Calculated properties

According to r2SCAN-D4//ωB97X-D3(BJ), the gas-phase dissociative electron attachment e⁻ + SiCl3(OiPr) → SiCl2(OiPr)⁻ + Cl (remark: not checked against measurements) has a thermochemical threshold energy at 0 K of 2.35 eV.

According to r2SCAN ΔSCF on r2SCAN+rVV10 geometries, a Hf atom (in Cl3Hf; bonded to 3 Cl, and to 2 O and Mo of the surface) of the adsorbed product of the step HfCl4 → HfCl3* + Cl* on half-monolayer (2×1) phase of O in triply coordinated sites on Mo(110) (adsorbed at a surface density of 0.89 × 10¹⁴ per cm²) (remark: its lab check passed, but had no case like this; its calibration, in a metal, may not carry over; the product may have lower forms; less sure for a transition metal in a compound) has a core-level Hf 4f7/2 binding energy (from the Fermi level, calibrated to one measured line) of 16.31 eV.

According to r2SCAN+rVV10, the reaction GeH4 → GeH3* + H* (opening one of the surface's Si-O bonds) on dried non-crystalline SiO2 featuring exposed, strained Si sites and free OH groups at an areal density of 1.4 nm⁻² (1.45 nm² supercell) (remark: one patch of a glass that a learned potential made; the slab has a lower form) has a Bader charge of the reacting O atom at the transition state of -1.60 e, a Bader charge of the reacting Si atom at the transition state of 3.27 e, a Bader charge of the reacting Ge atom at the transition state of 1.56 e and a Bader charge of the reacting H atom at the transition state of -0.64 e.

At the r²SCAN level, Co substituting for Cu at the (211) twin boundary in θ-CuAl2 (one solute atom per 0.74 nm²) (remark: not checked against measurements) shows a Rice-Wang change in the work of separation per solute atom (negative if embrittling) (solute at its most stable site on either fracture surface) of 0.05 eV, a change in the work of separation per area (solute at its most stable site on either fracture surface) of 0.01 J/m² and a free-surface segregation energy from a substitutional site in bulk CuAl2 (negative if bound) (solute at its most stable site on either fracture surface) of -0.27 eV.

According to scalar-relativistic r2SCAN, an isolated neutral C–Hg atom pair (lowest state found, positive when the dipole vector (− to +) points toward Hg) has a dipole moment (1.1 Å apart) of 0.20 D, a dipole moment (1.2 Å apart) of 0.84 D, a dipole moment (1.3 Å apart) of 1.38 D, a dipole moment (1.4 Å apart) of 1.81 D, a dipole moment (1.5 Å apart) of 2.12 D and a dipole moment (1.6 Å apart) of 2.35 D.

At the PBE0-D3(BJ)//ωB97X-D3(BJ) level, dissociative electron ionisation of an isolated CClBr2 molecule giving neutral CClBr, Br⁺ and 2 outgoing electrons (remark: not checked against measurements) shows a thermochemical threshold energy at 0 K of 14.24 eV.

According to HSE06 ΔSCF on r2SCAN+rVV10 geometries, an N atom (in C2H6N; bonded to 2 C, and to Zr of the surface) of reacted Zr(NMe2)4 (split into C6H18N3Zr (on O and Zr) and C2H6N (on Zr)) on clean m-ZrO2(-111) (adsorbed at a surface density of 0.75 × 10¹⁴ per cm²) (remark: not checked against measurements; other products may be lower) has a core-level N 1s binding-energy shift (relative to N bonded to 2 C and Zr in gaseous Zr(NMe2)4) of -0.69 eV.

According to rev-vdW-DF2, OSiO(a) → SiO(a) + O(a) on the Ru(0001) facet (remark: not checked against measurements) has a reaction energy (each species adsorbed separately) of -0.19 eV.

According to HSE06-D3(BJ)//r2SCAN+rVV10, bis(cyclopentadienyl)dimethylhafnium adsorbed on Si(100)-(2×1), with one H on each dimer atom (1.18 nm² cell) (remark: not checked against measurements) has a molecular adsorption energy (negative if bound) of -0.69 eV.

According to r²SCAN, an O atom (neighbours Ga at 1.82 Å (which has 4 O), Zn at 1.88 Å (3 O), In at 2.54 Å (4 O); 3.37 Å from the defect) at an O vacancy (charge 0; the missing O was bonded to 2 In and 1 Ga; nearest metals In at 1.5 Å, Ga at 1.9 Å, Zn at 3.0 Å, In at 3.1 Å and Ga at 3.4 Å) in low-density amorphous structure of InGaZnO4 at 4.75 grams per cubic centimetre (remark: not checked against measurements; a learned potential made the glass; includes a lasting rearrangement of the glass; with the core hole its sign may differ) has an initial-state O 1s binding-energy shift (relative to its element's mean in the defect-free film) of -0.53 eV and an initial-state O 1s binding-energy shift (relative to the same atom without the defect) of -0.80 eV.

According to ωB97M-V//ωB97X-D3(BJ), the IrBr3 + Cl⁺ dissociation channel of isolated IrClBr3⁺ (remark: not checked against measurements) has a dissociation energy at 0 K of 6.18 eV.

At the ωB97M-V//ωB97X-D3(BJ) level, gaseous BF3(NCMe) (name: (acetonitrile)trifluoroboron) (remark: not checked against measurements; unsure, as CCSD(T) disagrees; the double hybrid and the other functionals disagree) shows a vertical ionization energy of 13.21 eV.

According to PBE0-D3(BJ)//ωB97X-D3(BJ), the gas-phase dissociative electron attachment e⁻ + TiCl(OEt) → TiCl⁻ + OEt (remark: not checked against measurements; a structure keeps a stray imaginary mode) has a thermochemical threshold energy at 0 K of 3.63 eV.

At the ωB97X-D3(BJ) level, gaseous YCl3⁻ (doublet, anion of: yttrium trichloride) shows a harmonic wavenumber (mode 1 of 6 in ascending order) of 59 cm-1, a harmonic wavenumber (mode 2 of 6 in ascending order) of 74 cm-1, a harmonic wavenumber (mode 3 of 6 in ascending order) of 76 cm-1, a harmonic wavenumber (mode 4 of 6 in ascending order) of 294 cm-1, a harmonic wavenumber (mode 5 of 6 in ascending order) of 327 cm-1 and a harmonic wavenumber (mode 6 of 6 in ascending order) of 328 cm-1.

According to PBEsol ΔSCF on r2SCAN+rVV10 geometries, a surface Al atom (bonded to 6 Ni and 4 Al, and to Cl of the adsorbate; level with the adsorbate-free surface's top heavy atom) beside reacted Si2Cl6 (split into Cl5Si2 (on Ni) and Cl (on Al and Ni)) on pristine NiAl (110) facet (adsorbed at a surface density of 1.08 × 10¹⁴ per cm²) (remark: its lab check passed, but had no case like this; other products may be lower) has a core-level Al 2p3/2 binding-energy shift (relative to the substrate's own line) of 0.50 eV.

According to ωB97M-V//ωB97X-D3(BJ), the reaction RhOBr(g) → RhBr(g) + O(g) (remark: not checked against measurements; unsure, as CCSD(T) disagrees) has a bond dissociation energy at 0 K of 3.49 eV.

According to LAK on r2SCAN geometries, a Ga atom (bonded to 4 O; to 5 O without the defect; 2.17 Å from the defect) at an O vacancy (charge +2; the missing O was bonded to 1 In and 3 Ga; nearest metals Ga at 2.2 Å, In at 2.3 Å, Ga at 2.5 Å, Ga at 2.6 Å and Ga at 3.0 Å) in amorphous InGaZnO_x (In/Ga/Zn molar ratio 1/3/2) (remark: such values missed their lab check; a learned potential made the glass) has a quadrupole coupling C_Q of ⁷¹Ga of -13.6 MHz.

According to r2SCAN-D4//PBE0-D3(BJ), the gas-phase reaction SiH3(NiPr2) + NH3 → SiH3(NH2) + HNiPr2 (remark: not checked against measurements) has a reaction enthalpy at 298 K of -8.0 kJ/mol.

According to PBEsol at r2SCAN's lattice, Si on Hf's site in monoclinic HfO2 (space group P21/c) (charge -1, C1 symmetry) has a mean distance from Si to 3 O neighbours (for the defect's Si) of 1.703 Å.

According to ωB97M-V//ωB97X-D3(BJ), the gas-phase dissociative electron attachment e⁻ + SiH(NH2) → Si(NH2)⁻ + H (remark: not checked against measurements; a ground state's spin is unsure) has a thermochemical threshold energy at 0 K of 3.32 eV.

At the optB88-vdW//r2SCAN+rVV10 level, the reaction Mo(CO)6 → Mo(CO)5* + CO* at a full inhibitor layer of butylamine (bound by BuNH2 → C4H10N* + ½ H2; 6.1 per nm²), less one molecule per cell, on bare tungsten(110) (1.48 nm² supercell) (remark: not checked against measurements; the inhibitors move aside, over an unknown barrier) shows a reaction energy (from the separated reactants to the adsorbed products) of -0.44 eV.

According to LAK on r2SCAN geometries, an In atom (bonded to 5 O; to 6 O without the defect; 2.68 Å from the defect) at an O vacancy (charge +2; the missing O was bonded to 2 In and 2 Zn; nearest metals In at 2.4 Å, Zn at 2.5 Å, Zn at 2.5 Å, In at 2.7 Å and Zn at 3.0 Å) in amorphous InGaZnO_x (In/Ga/Zn molar ratio 5/1/3) (remark: such values missed their lab check, which had only other elements; a learned potential made the glass) has a quadrupole coupling C_Q of ¹¹⁵In of 199 MHz.

According to HSE06 on r2SCAN geometries, ZnO (P63mc) with B on 2.78% of the Zn sites (1.2×10²¹ cm⁻³) (periodic array of neutral dopants, at the undoped r2SCAN lattice, no spin-orbit coupling) (remark: this method missed its lab check) has a calculated change in the band gap (undoped host with as many electrons in jellium) of -0.136 eV, a rise of the absorption edge (undoped host with as many electrons in jellium) of 1.223 eV, an optical effective mass (undoped host with as many electrons in jellium) of 0.437 m_e and a unscreened plasma energy (undoped host with as many electrons in jellium) of 1.93 eV.

At the r²SCAN level, normal In-O bond near the interface of a-Al2O3 on a-InGaZn4O7 (2.0 Å into the amorphous InGaZn4O7 from interface 2, total charge 0, reaction: In-O + H2O → In-OH + H-O) (remark: one path at one site in one model; more than one step, with one saddle converged; only H's modes are counted, with one too many at the saddle; not checked against measurements) shows a zero-point correction to the forward barrier (with hydrogen) of -0.009 eV, a zero-point correction to the forward barrier (with deuterium) of -0.006 eV, a zero-point correction to the reverse barrier (with hydrogen) of -0.019 eV, a zero-point correction to the reverse barrier (with deuterium) of -0.013 eV, a zero-point correction to the reaction energy (with hydrogen) of 0.010 eV and a zero-point correction to the reaction energy (with deuterium) of 0.007 eV.

At the PBEsol level, the (21-30) 180° domain wall in wurtzite CdS (IDB* with kinks 2.5 u.c. apart, migration step = shift of the existing kinks, -3% biaxial strain ⊥ c) (remark: not checked against measurements) shows a wall energy of 145.4 mJ/m², a barrier for the whole wall to move one step of 90.7 mJ/m² and a change in polarization across the wall of 119.2 μC/cm².

According to r²SCAN, the H2O/2OH defect from one additional water molecule in amorphous In-Ga-Zn-O (cation composition 3:1:1) (charge 0, as two hydroxyls, with O bonded to In at 2.15 Å, In at 2.18 Å, Zn at 2.24 Å, and O bonded to In at 2.12 Å, In at 2.29 Å) (remark: a learned potential made the glass) has a highest harmonic wavenumber of the defect's atoms, with the host held of 3575 cm-1 and a mean Bader charge of that O of -1.27 e.

According to ωB97X-D3(BJ), the homogeneous gas reaction in which WOF4 and SiH2Cl2 swap ligands to yield WOClF3 and SiH2ClF has a W-Cl distance (new bond in the first product) of 2.27 Å, a W-Cl Mayer bond order (new bond in the first product) of 1.13, a Hirshfeld charge on the W in the first product of 0.92 e, a Si-F distance (new bond in the second product) of 1.59 Å, a Si-F Mayer bond order (new bond in the second product) of 1.11 and a Hirshfeld charge on the Si in the second product of 0.44 e.

According to transition-state theory on optB88-vdW//r2SCAN+rVV10, imidazole adsorbed on amorphous Al2O3 with 7.2 OH/nm² (1.11 nm² supercell) (remark: not checked against measurements; one patch of a glass that a learned potential made; the slab has a lower form) has a Arrhenius activation energy of molecular desorption (250 °C) of 1.45 eV, a log10 of the rate constant of molecular desorption in s⁻¹ (150 °C) of 0.0, a log10 of the rate constant of molecular desorption in s⁻¹ (250 °C) of 3.3, a log10 of the rate constant of molecular desorption in s⁻¹ (350 °C) of 5.5 and a log10 of the rate constant of molecular desorption in s⁻¹ (450 °C) of 7.1.

At the r²SCAN level, an O atom (bonded to 4 Zn; 3.38 Å from the defect) at an O vacancy (charge 0; the missing O was bonded to 1 Ga and 2 Zn; nearest metals Ga at 1.5 Å, Zn at 1.7 Å, Zn at 1.7 Å, Zn at 3.4 Å and Zn at 3.4 Å) in amorphous InGaZnO_x (In/Ga/Zn molar ratio 1/1/4) (remark: such values missed their lab check; a learned potential made the glass) shows a quadrupole coupling C_Q of ¹⁷O of -2.26 MHz and a field-gradient asymmetry η of 0.74.

At the CCSD(T)//ωB97X-D3(BJ) level, the gas-phase ion-pair formation e⁻ + iPrOH → OiPr⁺ (rearranged) + H⁻ + e⁻ (parent molecule: isopropanol) (remark: not checked against measurements) shows a thermochemical threshold energy at 0 K of 9.44 eV.

At the r2SCAN+rVV10//rev-vdW-DF2 level, the reaction SiH2CH3* → CH3* + SiH2* on Co/Si-terminated CoSi(100) (remark: not checked against measurements; the slab's lower magnetic state isn't used) shows a reaction energy (each species adsorbed separately) of 0.14 eV.

According to PBEsol, the RP-type layered perovskite Sr4Ti3O10 ((001) film at -3% biaxial strain, space group Cmce, the ideal Ruddlesden-Popper cell's axes a ≤ b, single domain at 0 K and fixed strain) (remark: the same calculation in r2SCAN+rVV10 missed its lab check; the Ruddlesden-Popper cell can't hold tilts that may lower it) has a permittivity between fields of ±1 MV/cm (normal to the film) of 66.1, a polarization induced by 1 MV/cm (normal to the film) of 5.76 μC/cm² and an energy density stored at 1 MV/cm (normal to the film) of 2.83 J/cm³.